First-principles data

Q: What does HISS give for the neutral nickel vacancy in AlIrNiY2 (Imm2) (30-atom supercell)?
A: The average DOS within approximately ±0.4 eV of the Fermi level is 0.510 states/eV per atom.

Task: estimate the vdW-DF3-opt2 result for BaIrRhGa5 (C2/m).
Answer: average DOS within approximately ±0.4 eV of the Fermi level 0.449 states/eV per atom

Q: What does MVS give for a neutral scandium-on-hafnium antisite in Hf6N8Sc (Fm-3m) (30-atom supercell)?
A: The average DOS within approximately ±0.4 eV of the Fermi level is 0.137 states/eV per atom.

Q: What does DFT (r2SCAN) give for arsenic at the niobium position (8-fold site) in hexagonal Nb5Si3 (1 of 20 replaced)?
A: The average DOS within approximately ±0.4 eV of the Fermi level is 0.656 states/eV per atom.